Calculated properties

[ωB97M-V/SMD//B3LYP-D4] first transition state in the aqueous cleavage of the Si-H bond of Si(BH3⁻)(SiH3)(OH)-H (a cluster model of silicon with boron) by F⁻, 3 further explicit waters, etchant at 1 mol/L, associative path; at this point: Si-F forms (remark: continuum solvation is poor at so high a charge): Wiberg bond index (WBI) for the Si-H bond to the departing group = 0.73, IAO charge on the central Si atom = 0.89 e, IAO-derived partial atomic charge on the H being displaced = -0.31 e, Si-F Wiberg bond order (forming bond) = 0.20
[r2SCAN+rVV10 on rescaled rev-vdW-DF2 geometries] substitutional S impurity at a lattice site 4.6 Å beneath the (10-10) surface of Ru (remark: the same calculation in rev-vdW-DF2 missed its lab check on pure metals): incorporation energy of S in place of Ru (vs. gaseous H2S less H2 for S, crystalline Ru for the removed atom) = 2.11 eV
[HSE06 hybrid DFT] SnNb3S6 (P6322), r2SCAN structure: a-axis ρ₀λ figure of merit in the constant-mean-free-path approximation = 25.7 ×10⁻¹⁶ Ω m², ρλ along the c axis at constant λ = 406 ×10⁻¹⁶ Ω m², ρλ (constant λ, from direction-averaged σ) = 37.4 ×10⁻¹⁶ Ω m²
[ωB97M(2)//PBE0-D3(BJ)] gas-phase reaction MoO2I → MoOI + O (remark: not checked against measurements): reaction enthalpy at 298 K = 625.7 kJ/mol
[HSE06 on r2SCAN geometries] interstitial Rh in amorphous HfSiO4, charge state +3, E_F at midgap, averaged over the lowest-energy site of each cell (remark: not checked against measurements; a learned potential made the glass): incorporation energy relative to an isolated Rh atom = -0.82 eV
[r2SCAN meta-GGA] heavily scandium-doped β-Ga2O3 (C2/m) with dopants occupying 4.17% of the gallium sites (1.6×10²¹ atoms/cm³), charge-neutral periodic doping, site bonded to 6 oxygen atoms, cell fixed to the undoped r2SCAN lattice, dopant site symmetry m, no spin-orbit interaction (remark: not checked against measurements): mean energy of the Sc d level in the conduction band relative to the VBM = 5.91 eV, offset from the valence band maximum to the low-energy edge of the scandium d resonance in the conduction band = 5.57 eV, E_top − E_VBM for the Sc d level in the conduction band = 6.30 eV, occupied fraction of the conduction-band scandium d level = 0.0 %, fraction of the conduction-band Sc d level localized on Sc = 68 %
[DFT (PBEsol)] tetragonal P42/nmc ZrO2 with Er substituting 18.8% of the cation sites and charge-compensating vacancies on 4.69% of the O sites, cell and ions relaxed to zero stress, single Zr26Er6O61 SQS cell (remark: the same calculation in r2SCAN+rVV10 missed its lab check; the polar phase is strongly distorted; a more distorted form of the stress-free polar phase is lower; nearer to cubic than to tetragonal): E − E_Pca2_1 = -66.9 meV per formula unit
[rev-vdW-DF2] solid Zr(C14H20OSi2)Br2 (C14H20OSi2 has SMILES C[Si](C)(O[Si](C)(C)[c-]1cccc1)[c-]1cccc1), molecular crystal, SG P21/c, 4 f.u./primitive cell (remark: this method missed its lab check on differences between like compounds; this functional's sublimation energies depend on the pseudopotentials): electronic sublimation energy (no vibrational corrections) = 142.8 kJ/mol, heat of sublimation at 298 K (approximated as static energy − 2RT) = 137.8 kJ/mol, negative of the intermolecular lattice energy = 146.9 kJ/mol, negative of the monomer deformation energy in the crystal (−E_def) = -4.1 kJ/mol
[HSE06 on r2SCAN geometries] amorphous InGaZnO4 of low density (4.75 g/cm³), O atom (bonded to 2 In and 2 Zn at 2.06 to 2.16 Å), defect-free, quenched sample 8 (remark: such values missed their lab check; a learned potential made the glass; the sign means little, as η is near 1): ¹⁷O NMR quadrupolar coupling parameter C_Q = -3.21 MHz
[ωB97M-V//r2SCAN+rVV10] beta-ZrF4 (100), reaction Zr* + F* + Ga(NMe2)3(g) → Zr(NMe2)* + GaF(NMe2)2(g) at a top Zr atom (originally bonded to 6 F), A = 1.54 nm² per surface cell (remark: not checked against measurements): energy of reaction for ligand uptake = -0.04 eV
[rev-vdW-DF2] acetylacetone in its enol form on bare Mo(110), undissociated, 0.89 molecules/nm²: shortest adsorbate–surface O–Mo distance = 2.05 Å
[HSE06 hybrid DFT] zinc-blende AlAs, W_{i} (remark: a lower state may be missing; this method missed its lab check on levels): zero-phonon transition energy for hole capture by the q = 0 defect = 1.13 eV, lattice relaxation energy for hole capture by the 0 charge state = 0.18 eV, mean phonon energy E_ph for capture of a hole by the 0 charge state = 39 meV, S (Huang–Rhys, lower bound) for h⁺ capture at q = 0 = 4.7, ΔE_b (classical, nonradiative hole capture, q = 0) = 1.21 eV, PL peak position for radiative hole capture by the 0 charge state = 0.95 eV
[rev-vdW-DF2] CH3CH2O adsorbed on Rh(111) already carrying 9.9 CO adsorbates per square nanometre, lateral cell area: 1.01 nm² (remark: this method missed its lab check on clean surfaces): formation energy relative to CH4(g), H2O(g) and H2(g) = 1.71 eV, ΔE_ads relative to the clean surface (positive = weaker adsorption) = 0.51 eV
[scalar-relativistic MP2] free pair of neutral neon atoms, head-on approach along the lowest potential curve found, at the stated c.m. energy (remark: the same calculation in r2SCAN missed its lab check on noble gases' repulsion below 80 eV): classical turning point at 1 eV = 1.786 Å, classical turning point at 3 eV = 1.550 Å, classical turning point at 10 eV = 1.289 Å, classical turning point at 30 eV = 1.047 Å, classical turning point at 100 eV = 0.690 Å, classical turning point at 300 eV = 0.4828 Å
[r2SCAN+rVV10] Cl/graphene (single atom, free-standing sheet, C₆-ring vacancy with its 6 edge atoms replaced by N), at the top of the permeation barrier: perpendicular distance to the sheet mid-plane = 0.02 Å, AIM atomic charge q(Cl) = -0.09 e, magnetic moment in the PAW sphere of Cl = 0.69 μB, nearest-neighbor distance from guest Cl to sheet N = 2.84 Å, displacement of the most displaced sheet atom = 0.03 Å, deformation energy E_def of the sheet = 0.02 eV
[r2SCAN+rVV10] Q³ α-cristobalite SiO2(101) surface (4.9 SiOH nm⁻²), band of the bend of OH bonded to Hf and Si (mixed with the bend of OH bonded to Si; motion of the slab's own bonds; the higher in wavenumber of 2 such; 2 modes per cell) at the reacting site before the step Hf-O-H* + ZrCl4 → Hf-O-ZrCl3* + HCl (earlier: HfCl4 binds at O-H and loses Cl as HCl, then H2O replaces the grafted group's Cl with OH, releasing HCl (three times)), A_cell = 1.6 nm² (remark: not checked against measurements): out-of-plane IR intensity per cell = 16 km/mol
[ωB97X-D3(BJ)] transition state of the gas-phase ligand exchange Rh(C2H4)2Cp + AlH3 → RhH(C2H4)2 + AlH2Cp, step 1 of 2 along the singlet reaction coordinate: Al–C separation for the bond created by the reaction = 2.29 Å, bond order (Mayer) of the Al–C bond formed on going from reactants to products = 0.45
[r2SCAN+rVV10] ZnO in the flat-layer P6_3/mmc-type hexagonal structure (planarity imposed), 16.7% of cation sites occupied by Mg, 0% biaxial strain relative to the wurtzite phase's (0001) plane, one Zn40Mg8O48 SQS cell: CN_eff(Zn) = 3.2, average bond length of Zn = 1.879 Å, CN_eff(Mg) = 4.0, average bond length of Mg = 1.922 Å, CN_eff(O) = 3.3, average bond length of O = 1.886 Å
[RPBE//r2SCAN+rVV10] GaN(10-10) surface without adsorbates, reaction Hf(NMe2)4 → Hf(NMe2)3* + NMe2* (dissociative adsorption), lateral cell area of 0.99 nm² (remark: not checked against measurements; other bonds change too): product energy referenced to the separated reactants = -0.78 eV
[r2SCAN+rVV10] Ruddlesden-Popper-type Sr2TiO4 with tin substituting for 1 of the titanium atoms in 4 formula units, P4/m symmetry, relaxed to zero stress, a ≤ b along the ideal RP parent axes (remark: not checked against measurements): length of lattice vector a = 3.915 Å, unit cell parameter b = 3.915 Å, lattice parameter c = 12.582 Å, V per formula unit = 96.42 Å3, mean bridging-anion bond angle between neighbouring octahedra = 177.5 deg
[r2SCAN meta-GGA] heavily zirconium-doped β-Ga2O3 (C2/m) with dopants occupying 8.33% of the gallium sites (3.2×10²¹ atoms/cm³), periodic neutral impurity centers, 6 O in the first coordination shell, pristine r2SCAN lattice vectors, non-SOC calculation (remark: the same calculation in HSE06 missed its lab check): conductivity effective mass along a for the undoped host with rigid bands filled to the same electron concentration = 0.625 mₑ, conductivity effective mass along b for the undoped host with rigid bands filled to the same electron concentration = 0.583 mₑ, rigid-band optical effective mass of the undoped host along c* at the same electron density = 0.574 mₑ
[transition-state theory on r2SCAN+rVV10] amorphous Al2O3 with 7.2 OH per nm², TiCl4 adsorbed, 1.11 nm² cell (remark: not checked against measurements; one patch of a glass that a learned potential made; the slab has a lower form): k_B T² d ln k_des/dT for molecular desorption at 250 °C = 1.48 eV, log10(A_des / s⁻¹) for molecular desorption at 250 °C = 17.8, log10 k_des (k_des in s⁻¹) for desorption of the intact molecule at 150 °C = 0.1, log10 k_des (k_des in s⁻¹) for desorption of the intact molecule at 250 °C = 3.5, log10 k_des (k_des in s⁻¹) for desorption of the intact molecule at 350 °C = 5.8, log10 k_des (k_des in s⁻¹) for desorption of the intact molecule at 450 °C = 7.4
[r2SCAN meta-GGA] tetragonal TiPbO3, Cr_{Pb}: Bader charge on Cr for defect charge state q = +3 = 2.11 e, Bader charge on Cr for defect charge state q = +1 = 1.84 e, Bader charge on Cr for defect charge state q = 0 = 1.41 e
[HSE06 on r2SCAN geometries] amorphous In-Ga-Zn-O (In:Ga:Zn = 1:2:1), O atom (bonded to 1 In and 2 Ga at 1.85 to 2.23 Å) (the lower in coupling of 2 such), quenched sample no. 1, free of defects (remark: such values missed their lab check; a learned potential made the glass): ¹⁷O NMR quadrupolar coupling parameter C_Q = 4.67 MHz
[r2SCAN meta-GGA] Ti (P63/mmc), slip by 1/3[1-100] on (0001), under 3% compressive strain along the plane's normal, counting the work against that constant stress: magnitude of the slip displacement vector = 1.695 Å
[rev-vdW-DF2//r2SCAN+rVV10] a-Si2N2O surface with 1.7 NH2 nm⁻², 3.4 OH nm⁻² and 3.4 NH nm⁻², reaction Hf(NMe2)4 → HfC8H24N4(H)* (in which the surface's O-H bond parts, with what it took from the surface in brackets; Hf(NMe2)4 = tetrakis(dimethylamido)hafnium), slab cell with a surface area of 1.18 nm² (remark: not checked against measurements; its edge-sharing tetrahedra may be unusually reactive; one patch of a glass that a learned potential made; the slab has a lower form): reaction energy to the adsorbed products, relative to the separated reactants = -1.32 eV
[PBE0-D3(BJ)] gas-phase reaction Zr(MeCp)2Me(OMe) + NH3 → Zr(MeCp)2Me(NH2) + MeOH (remark: not checked against measurements): reaction enthalpy at 298 K = 65.2 kJ/mol, entropy change of the reaction at 298 K and 1 bar = 7 J/(mol K)
[r2SCAN meta-GGA] heavily lanthanum-doped ZnO (P63mc, 2.78% of the zinc replaced, 1.2×10²¹ dopant atoms/cm³), non-SOC calculation, ordered array of neutral impurities, host at its undoped r2SCAN lattice constants (remark: not checked against measurements): rms electron–impurity matrix element times supercell volume at momentum transfer 0.60 Å⁻¹, 1.05 eV from the band edge = 46 eV Å³
[HSE06 on r2SCAN+rVV10 geometries] 3-layer stack of InSe in AbbA CaaC AccA stacking, bottom-up stacking notation, uppercase anions (remark: not checked against measurements): projected weight of the lowest-energy conduction band state on layer 2 from the bottom = 40 %, projected weight of the lowest-energy conduction band state on layer 3 from the bottom = 29 %
[rev-vdW-DF2] adsorbed AlH3 on Al/Sc-terminated Al3Sc(111) (remark: this method missed its lab check; some starts fell apart, so it may be short-lived): adsorption energy E_ads (negative = bound) = -1.92 eV, formation energy from bulk Al and gaseous H2 = -0.54 eV
[ωB97M-V//r2SCAN+rVV10] ScF3(100) at its fivefold site, reaction Sc(acac)2* + F* + Sn(acac)2(g) → Sc(acac)3* + SnF(acac)(g) at a top Sc atom (originally bonded to 5 F), 1.62 nm² cell (remark: not checked against measurements; a state may be metastable; crowded by its periodic images; includes a rearrangement of the surface): energy of reaction for ligand uptake = 1.48 eV
[rev-vdW-DF2//r2SCAN+rVV10] fluorinated rutile SnO2(110) (9.3 F/nm²), reaction Sn* + 4 F* + 4 HCl(g) → Sn vacancy + SnCl4(g) + 4 HF(g) at a top Sn atom (originally bonded to 5 O and 1 F), A = 1.29 nm² per surface cell (remark: r2SCAN+rVV10 missed its lab check on which materials etch; sensitive to the slab's thickness; the last uptake includes an O atom's return to its site): net reaction energy per atom removed = 3.21 eV